Computed values

monoclinic Al₂Au₂SSe₃ [#5] / GGA-PBEsol / lowest optical phonon at the zone centre (negative if imaginary): 35.14 cm⁻¹ / mean electronic relative permittivity: 8.632 / long-wavelength refractive index (mean over directions): 2.938